Simulation summary

compound, symmetry, case, theory, remark, result
silicon carbide, F-43m, "Cr dopant on the Si sublattice at the C-core Lomer dislocation (pure edge), Burgers vector 1/2⟨110⟩, line along ⟨110⟩, glide plane (001), core structure: 5/7 ring, one defect per 12.3 Å of line", HSE06 on r2SCAN geometries, the same calculation in r2SCAN missed its lab check in Si; the crystal between the cell's cores is strongly sheared, "binding energy to the dislocation (positive if they attract, charge 0) 0.70 eV"
silicon, Fd-3m, "substitutional Pd on the Si site at a perfect screw dislocation, Burgers vector 1/2⟨110⟩, line along ⟨110⟩, core structure: glide set, reconstructed with a double period, one defect per 15.4 Å of line", HSE06 on r2SCAN geometries, the same calculation in r2SCAN missed its lab check, "binding energy to the dislocation (positive if they attract, charge 0) 1.88 eV"
gallium(III) arsenide, F-43m, "Ga-site Sn at the Ga core of the 90° Lomer dislocation, Burgers vector 1/2⟨110⟩, line along ⟨110⟩, glide plane (001), core structure: 5/7 ring, one defect per 16.0 Å of line", DFT-r2SCAN, "this method missed its lab check in Si; includes the potential of a charged line, which depends on the cell; the crystal between the cell's cores is strongly sheared", "binding energy to the dislocation (positive if they attract, Fermi level 0.24 eV above the valence band) 0.80 eV; binding energy to the dislocation (positive if they attract, Fermi level 0.37 eV above the valence band) 0.80 eV"